Simulation summary

With r²SCAN+D3(BJ), we obtain for GaBN2 [Pmm2] (remark: doubtful) a hole eff. mass (directional harmonic avg.) of 0.713 m0.

Calculations on 2H-CSi [P6₃mc] (-2.25% uniaxial strain along [11-20], other dimensions held) with WC yield a hole eff. mass (directional harmonic avg.) of 0.698 m0. When unstrained CSi (6H, P63mc) is measured, the hole mass is 1 m_e.

With PBEsol, we obtain for GaAl7P8 [R3m] (-1% biaxial strain in the (11-20) plane) a hole eff. mass (directional harmonic avg.) of 0.356 m0, a total energy per atom referenced to zero strain of 2.303 meV/atom and an average in-plane stress (σ_xx + σ_yy)/2 (tensile > 0) of -1.777 GPa.

Calculations on ScIn3N4 [Cm] with PBE (remark: doubtful) yield a hole eff. mass (directional harmonic avg.) of 0.343 m0.

Calculations on ordered MoS₁.₅Te₀.₅ [P3m1] with r²SCAN+D3(BJ) (remark: doubtful: the gap is so narrow that the bands may be inverted) yield a hole eff. mass (directional harmonic avg.) of 0.970 m0.

With LDA, we obtain for ordered ZnCl₁.₅Br₀.₅ [P3m1] a hole eff. mass (directional harmonic avg.) of 0.742 m0, a G_Hill of 17.62 GPa, a Young's modulus E in the Hill approximation of 45.32 GPa, a second-order elastic constant C11 of 90.60 GPa and a second-order elastic constant C12 of 33.68 GPa.

Calculations on Ge₂Sc₂Se₅ [P-3m1] with LDA yield a hole eff. mass (directional harmonic avg.) of 0.652 m0, a G_Hill of 25.61 GPa, a Young's modulus E in the Hill approximation of 64.69 GPa, a second-order elastic constant C11 of 109.7 GPa and a second-order elastic constant C12 of 28.75 GPa.

With PBEsol, we obtain for BaO₆SrTi₂ [P4/mmm] (remark: doubtful) a hole eff. mass (directional harmonic avg.) of 1.148 m0.

Calculations on ordered Sn₀.₂Si₀.₈C [R3m] (+3% biaxial strain in the (0001) plane) with WC yield a hole eff. mass (directional harmonic avg.) of 0.618 m0.

Calculations on Zn4GeSiO8 [I-4] (+1.5% uniaxial strain along [001]) with PBEsol yield a hole eff. mass (directional harmonic avg.) of 2.895 m0, a total energy per atom referenced to zero strain of 0.481 meV/atom and a tension-positive uniaxial stress of 1.087 GPa.

Calculations on α-quartz O₂Si with PBEsol (remark: doubtful) yield a hole eff. mass (directional harmonic avg.) of 3.316 m0.

Calculations on ordered Hf₀.₇₅Zr₀.₂₅O₂ [P-4m2] (+1.6% biaxial strain in the (110) plane) with PBEsol (remark: doubtful) yield a hole eff. mass (directional harmonic avg.) of 1.149 m0.